S filling a single Ni vacancy 4.4 Å beneath the δ-Ni2Si(100) surface with Ni termination, axes b < a < c by rev-vdW-DF2 (remark: this method missed its lab check on pure metals; the clean slab may be magnetic) => S-for-Ni replacement energy (reservoirs: gaseous H2S minus H2, ferromagnetic bulk Ni) 2.72 eV
cubic aluminium (Al) (Fm-3m, cubic), (111) cleavage through a layer of substitutional Au on Al sites, 3.63 Au per nm² or 1 per 4 primitive cells of the plane, neutral cell, cut between atomic planes 2.30 Å apart by RPBE on rescaled r²SCAN geometries (remark: not checked against measurements) => change in rigid work of separation per Au atom relative to the pure crystal -0.26 eV, rigid-block cohesive strength estimated at the separation of maximum traction in r2SCAN 10.1 GPa, relative change in maximum cleavage stress with respect to the pristine crystal, estimated at the separation where the r²SCAN traction peaks -6.5 %
4H-SiC (P63mc), Zr on C's site, 4H polytype, quasi-cubic (k) C site, charge +1, 1 unpaired electron, Zr relaxed off the site, no free-carrier scattering, 1e20 defects/cm³, averaged over directions by r²SCAN + T-matrix and Boltzmann transport (remark: this method missed its lab check on dopants that give free carriers; the defect's scattering is probably a little low; leaves out scattering by the defect's spin or reorientation) => suppression of the phonon thermal conductivity at 300 K 69 %, defect-induced thermal resistivity at 300 K 5.1 m K/kW
pristine NiAl (110) facet, N atom (bonded to N, and to Al and 2 Ni of the surface) of intact adsorbed N2O, coverage 1.08 per nm² by RPBE ΔSCF on r²SCAN+rVV10 geometries (remark: its lab check passed, but had no case like this; at best metastable, as a reacted form is lower) => N 1s XPS peak position on a Fermi-referenced binding-energy scale calibrated with one measured line 398.08 eV
w-AlN:Sc with Sc at 25% of cation sites, (0001) film at -2% biaxial strain, one quasi-random Al36Sc12N48 cell, uniform polarization reversal through the layered hexagonal structure by LDA => spontaneous polarization P_s (half the switched charge along c) 129.6 μC/cm²
silylation channel of the gas-phase AlH(CH3)2 + SiH4 reaction leading to Al(SiH3)(CH3)2 + H2 by ωB97M-V//ωB97X-D3(BJ) (remark: not checked against measurements) => Δ_rH(298 K) 17.1 kJ/mol, ΔG_rxn (100 °C, 1 bar) 19.7 kJ/mol, ΔG_rxn (200 °C, 1 bar) 20.4 kJ/mol, ΔG_rxn (300 °C, 1 bar) 20.7 kJ/mol, ΔG_rxn (400 °C, 1 bar) 20.9 kJ/mol
pristine W(110), HfI4 adsorbed on a full inhibitor layer of butanethiol (bound by BuSH → C4H9* + S* + ½ H2; 2.7 per nm²), 1.48 nm² cell by transition-state theory on rev-vdW-DF2//r²SCAN+rVV10 (remark: not checked against measurements; with estimated vibrations) => Arrhenius activation energy of molecular desorption at 250 °C 0.52 eV, decadic logarithm of the molecular desorption rate constant in s⁻¹ at 150 °C 11.7, decadic logarithm of the molecular desorption rate constant in s⁻¹ at 250 °C 12.9
t-HfO2 (100) slab in vacuum (P42/nmc, 8 cation layers), indexed on a 3.6 × 3.6 × 5.2 Å cell, with 4 H2O taken up on each face per 37 Å² cell by PBEsol on r²SCAN+rVV10 geometries (remark: not checked against measurements; it may have no barrier to the lower form; only metastable) => relative energy ΔE taking the bulk m-phase (P21/c) and isolated H2O at 0 K as zero -37.3 meV per cation